Crystal, Functional, Result
orthorhombic BaTiO3(010) covered by trigonal SrMg2As2(0001), r2SCAN+rVV10, W_sep 0.95 J m⁻²; shortest distance across the interface 1.95 Å; interface dipole 0.62 eV
orthorhombic Cu2GeTe3(010) covered by cubic YPt3(110), r2SCAN+rVV10, W_sep 1.98 J m⁻²; shortest distance across the interface 2.51 Å; contact potential difference 0.18 eV